Computed values

ZnMg3O4 [No. 123] by MACE-MPA-0 (machine-learned potential) → average volume per atom 9.8 Å3/atom
Cd3MgSe4 [No. 38], +3% [100] uniaxial strain, lateral dimensions fixed by MACE-MPA-0+D3(BJ) (machine-learned potential) → strain-induced change in total energy 5.221 meV/atom, σ (uniaxial, tension positive) 1.945 GPa